crystal  space group  theory  band gap by r2SCANh [eV]
RbAuTe  Pmma  r2SCANh  1.66